Calculated properties

amorphous In-Ga-Zn oxide (In:Ga:Zn = 2:1:2), In atom (bonded to 6 O; 3.92 Å from the defect) at interstitial H (charge -1; as H on metal; nearest metals In at 1.9 Å, In at 2.0 Å, Zn at 3.1 Å, Zn at 3.2 Å and In at 3.3 Å)
functional: HSE06 on r²SCAN geometries
remark: such values missed their lab check, which had only other elements; a learned potential made the glass; the structure isn't a minimum in HSE06; usually not the lowest form at this charge; the sign means little, as η is near 1
¹¹⁵In C_Q: -158 MHz